First-principles data

SnNi5S2 (I4/mmm), lattice fixed to that of Ni5GeS2 / rev-vdW-DF2 / average DOS within approximately ±0.2 eV of the Fermi level 0.575 states/eV per atom
SnHf3 (Cmcm) / HSE06 / average DOS within approximately ±0.2 eV of the Fermi level 0.541 states/eV per atom
AgFeO4 (I-4) / LDA / average DOS within approximately ±0.2 eV of the Fermi level 0.632 states/eV per atom / spin polarization P close to the Fermi level 60.43 % / maximum local spin moment 0.597 μB
Ta7W3 (C2/m) / BEEF-vdW / average DOS within approximately ±0.2 eV of the Fermi level 1.004 states/eV per atom